formula; case; method; remark; initial-state ΔBE(Ga 1s) vs. the Ga mean in the defect-free film [eV]; Ga 1s binding energy shift in the initial-state approximation, relative to the same atom without the defect [eV]
amorphous InGaZnO4 cooled from the melt at 270 K/ps; "Ga atom (bonded to 4 O; 3.73 Å from the defect) at interstitial H (charge -1; as a hydroxyl; nearest metals Ga at 2.4 Å, In at 2.5 Å, Zn at 2.5 Å, In at 2.8 Å and In at 2.8 Å)"; r2SCAN; "not checked against measurements; a learned potential made the glass; metals trap two of the electrons, and in HSE06 such forms are almost never as stable as charge +1; includes a lasting rearrangement of the glass; without the cell's charged background, about 0.2 eV higher per unit of positive charge; with the core hole its sign may differ"; -0.49; -0.06
amorphous Ga2O3; "Ga atom (bonded to 4 O; to 5 O without the defect; 3.14 Å from the defect) at an O vacancy holding two H (charge 0; as two H on metals; the missing O was bonded to 3 Ga; nearest metals Ga at 1.7 Å, Ga at 1.9 Å, Ga at 2.1 Å, Ga at 2.9 Å and Ga at 3.2 Å)"; r2SCAN; "not checked against measurements; a learned potential made the glass; with the core hole its sign may differ"; 0.15; 0.02
amorphous In-Ga-Zn oxide (In:Ga:Zn = 1:1:2); "Ga atom (bonded to 4 O; 3.83 Å from the defect) at an O vacancy (charge 0; the missing O was bonded to 1 Ga and 3 Zn; nearest metals Ga at 1.4 Å, Zn at 1.7 Å, Zn at 2.0 Å, Zn at 2.2 Å and In at 2.9 Å)"; r2SCAN; "not checked against measurements; a learned potential made the glass; with the core hole its sign may differ"; -0.03; 0.00
a-InGaO (In:Ga = 1:1); "Ga atom (bonded to 5 O; 3.39 Å from the defect) at interstitial H (charge -1; as H on metal; nearest metals Ga at 1.7 Å, Ga at 2.2 Å, In at 2.3 Å, In at 2.9 Å and Ga at 3.1 Å)"; r2SCAN; "not checked against measurements; a learned potential made the glass; usually not the lowest form at this charge; includes a lasting rearrangement of the glass; without the cell's charged background, about 0.2 eV higher per unit of positive charge; with the core hole its sign may differ"; -0.34; -0.16
a-GaZnO (Ga:Zn = 5:1); "Ga atom (with a share of the trapped electrons; neighbours O at 1.90, 1.92 and 1.93 Å; nearest metal Ga at 2.45 Å; 1.87 Å from the defect) at an O vacancy (charge 0; the missing O was bonded to 3 Ga; nearest metals Ga at 1.5 Å, Ga at 1.9 Å, Ga at 2.5 Å, Ga at 3.1 Å and Ga at 3.5 Å)"; r2SCAN; "not checked against measurements; a learned potential made the glass; with the core hole its sign may differ"; -0.06; -0.25
a-In–Ga–Zn–O with cation ratio In:Ga:Zn = 2:1:2; "Ga atom (bonded to 4 O; 3.24 Å from the defect) at interstitial H (charge -1; as H on metal; nearest metals Ga at 1.6 Å, Ga at 2.1 Å, Zn at 2.9 Å, Ga at 3.2 Å and Ga at 3.2 Å)"; r2SCAN; "not checked against measurements; a learned potential made the glass; usually not the lowest form at this charge; without the cell's charged background, about 0.2 eV higher per unit of positive charge; with the core hole its sign may differ"; 0.05; 0.02
a-In–Ga–Zn–O with cation ratio In:Ga:Zn = 2:3:1; "Ga atom (bonded to 4 O; 3.56 Å from the defect) at interstitial H (charge -1; as a hydroxyl; nearest metals Zn at 2.5 Å, Ga at 2.5 Å, Ga at 2.6 Å, Ga at 2.8 Å and Ga at 3.2 Å)"; r2SCAN; "not checked against measurements; a learned potential made the glass; metals trap two of the electrons, and in HSE06 such forms are almost never as stable as charge +1; without the cell's charged background, about 0.2 eV higher per unit of positive charge; with the core hole its sign may differ"; 0.19; 0.05
amorphous In-Ga-Zn oxide (In:Ga:Zn = 1:3:2); "Ga atom (bonded to 4 O; 2.97 Å from the defect) at interstitial H (charge -1; as H on metal; nearest metals Ga at 1.5 Å, Zn at 2.5 Å, In at 2.5 Å, Ga at 3.0 Å and Zn at 3.4 Å)"; r2SCAN; "not checked against measurements; a learned potential made the glass; usually not the lowest form at this charge; without the cell's charged background, about 0.2 eV higher per unit of positive charge; with the core hole its sign may differ"; -0.06; -0.14